First-principles data

## bare c-TaN(100) (distorted), Mo(C6H6)2 adsorbed, cell footprint 1.54 nm², gas pressure set to 10 Pa
transition-state theory on r²SCAN+rVV10 results
remark: not checked against measurements; a lower, reacted state exists; a structure isn't fully relaxed; the ideal slab's distortion is peculiar to this cell
log10 of the equilibrium fractional coverage by the intact molecule, ignoring reactions (250 °C): -1.6

## clean tungsten (110) surface, reaction Hf(MeCp)2Me2 → C14H19Hf* + H* (by C-H scission; Hf(MeCp)2Me2 = dimethylbis(methylcyclopentadienyl)hafnium) at a full inhibitor layer of acetylacetone (enol) (bound by Hacac → C5H7O2* + ½ H2; 2.7 per nm²), cell footprint 1.48 nm², gas pressure set to 10 Pa
transition-state theory on r²SCAN+rVV10 results
remark: not checked against measurements; a product has no bond to the surface, and might desorb; with estimated vibrations
log10 of the reverse rate constant in s⁻¹ (250 °C): 2.1

## clean ruthenium (0001) surface, reaction TiCl4 → TiCl3* + Cl* at a full inhibitor layer of (dimethylamino)trimethylsilane (bound by SiMe3(NMe2) → SiC5H14N* + ½ H2; 1.9 per nm²), cell footprint 1.57 nm², gas pressure set to 10 Pa
transition-state theory on optB88-vdW//r²SCAN+rVV10 results
remark: not checked against measurements; a higher saddle may lie on the way; from a constrained structure, not a true saddle; may include the layer's own decomposition; the adsorbed precursor is ionized, so this holds only at about one per cell; the inhibitors move aside, over an unknown barrier; the rate leaves out the wait in a deeper state, so may be far too fast; the top may be a constrained point on the way into the layer; with estimated vibrations
Arrhenius activation energy of the reaction from the adsorbed state (250 °C): 0.48 eV

## a-HfO$_2$ with a surface OH coverage of 6.7 per nm², reaction O-H* + ZrCp(NMe2)3 → O-Zr(C5H5)(NMe2)2* + HNMe2 (ZrCp(NMe2)3 = (cyclopentadienyl)tris(dimethylamido)zirconium) at a full inhibitor layer of (dimethylamino)trimethylsilane (bound by SiMe3(NMe2) + H* → SiC3H9* + C2H7N; 2.5 per nm²), less one molecule per cell,, 1.19 nm² supercell
ωB97M-V//r²SCAN+rVV10 results
remark: not checked against measurements; one patch of a glass that a learned potential made
reaction energy (from the separated reactants to the adsorbed products): -1.43 eV

## amorphous MoO3 with 4.1 OH per nm² (a model of molybdenum's native oxide), reaction BuPO3H2* → BuPO3H2 at a full inhibitor layer of butylphosphonic acid (bound by BuPO3H2 + OH* → PC4H10O3* + H2O; 3.4 per nm²), 1.46 nm² cell
HSE06-D3(BJ)//r²SCAN+rVV10 results
remark: r2SCAN+rVV10 missed its lab check on layers' densities and losses; from a constrained structure, not a true saddle; one patch of a glass that a learned potential made
activation barrier: 1.06 eV

## methylated amorphous SiO2 (a model of SiOCH), with 2.8 Si-CH3 and 1.4 OH per nm², carrying the product of O-H* + Mo(cht)(CO)3 → O-Mo(CO)3(cht·H)*, reaction Mo(CO)3(cht·H)* + H2 → MoH(CO)3* + cht·H2, 1.45 nm² supercell
ωB97M-V//r²SCAN+rVV10 results
remark: not checked against measurements; a higher saddle may lie on the way; one patch of a glass that a learned potential made; the precursor's own reaction is doubtful; the slab may have a lower form
activation barrier (from the adsorbed state): 1.21 eV
transition-state energy (relative to the separated reactants): 1.12 eV

## amorphous WO$_3$ with 4.1 × 10¹⁴ OH/cm² (model of W native oxide), reaction O-H* + Mo(NMe2)4 → O-Mo(NMe2)3* + HNMe2 (Mo(NMe2)4 = tetrakis(dimethylamido)molybdenum), 1.46 nm² supercell
rev-vdW-DF2//r²SCAN+rVV10 results
remark: r2SCAN+rVV10 missed its lab check on barriers; a lower path may exist; one patch of a glass that a learned potential made
activation barrier (from the adsorbed state): 0.18 eV
transition-state energy (relative to the separated reactants): -1.66 eV

## pristine (100) surface of TiN, MoO2Cl2 adsorbed on a full inhibitor layer of methanesulfonic acid (bound by MeSO3H → CH3SO3* + ½ H2; 5.6 per nm²), less one molecule per cell,, cell footprint 1.78 nm², gas pressure set to 10 Pa
transition-state theory on rev-vdW-DF2//r²SCAN+rVV10 results
remark: not checked against measurements; its electronic state is in doubt; with estimated vibrations
log10 of the equilibrium fractional coverage by the intact molecule, ignoring reactions (400 °C): -6.6

## Ru(cymene)(chd)-dosed a-TiO$_2$, 4.1 OH/nm², i.e. O-H* + Ru(cymene)(chd) → O-Ru(cymene)(chd·H)*, reaction Ru(cymene)(chd·H)* + H2 → Ru(chd·H)(H2)* + cymene (with the co-reactant's H-H bond parted), cell footprint 1.46 nm², gas pressure set to 10 Pa
transition-state theory on optB88-vdW//r²SCAN+rVV10 results
remark: not checked against measurements; a lower path may exist; an approximate top, which may be no true saddle; one patch of a glass that a learned potential made; with estimated vibrations
log10 of the net rate per site in s⁻¹, ignoring competing reactions (150 °C): -15.1
log10 of the net rate per site in s⁻¹, ignoring competing reactions (250 °C): -11.6
log10 of the net rate per site in s⁻¹, ignoring competing reactions (350 °C): -9.2
log10 of the net rate per site in s⁻¹, ignoring competing reactions (450 °C): -7.4

## clean copper (111) surface, reaction [C4H9S]* + SiH3(NSi2H6) → NSi2H6* + [C4H9S]SiH3 at a full inhibitor layer of butanethiol (bound by BuSH → C4H9S* + ½ H2; 6.1 per nm²), cell footprint 1.48 nm², gas pressure set to 10 Pa
transition-state theory on r²SCAN+rVV10 results
remark: not checked against measurements; a surface atom is drawn up, over an unknown barrier; from a constrained structure, not a true saddle; the final products' energy is unknown; with estimated vibrations
log10 of the net rate per site in s⁻¹, ignoring competing reactions (150 °C): -56.7
log10 of the net rate per site in s⁻¹, ignoring competing reactions (250 °C): -46.2
log10 of the net rate per site in s⁻¹, ignoring competing reactions (350 °C): -39.1

## bare NiAl(110), reaction Hf(NEtMe)4 → C12H31HfN4* + H* (by C-H scission; Hf(NEtMe)4 = tetrakis(ethylmethylamido)hafnium), 0.92 nm² cell
RPBE//r²SCAN+rVV10 results
remark: r2SCAN+rVV10 missed its lab check on barriers; crowded by its periodic images
activation barrier (from the adsorbed state): 0.96 eV
transition-state energy (relative to the separated reactants): 2.05 eV

## H/4H-SiC(0001) (one H on every first-layer Si), reaction Si-H* + HfCp(NMe2)3 → Si-NMe2* + HfH(C5H5)(NMe2)2 (HfCp(NMe2)3 = (cyclopentadienyl)tris(dimethylamido)hafnium), 0.98 nm² supercell
r²SCAN+rVV10 results
remark: on the hexagonally stacked one of this polytype's two terraces
Bader charge of the reacting Si atom at the transition state: 2.83 e
Bader charge of the reacting H atom at the transition state: -0.60 e
Bader charge of the reacting Hf atom at the transition state: 2.34 e
Bader charge of the reacting N atom at the transition state: -1.41 e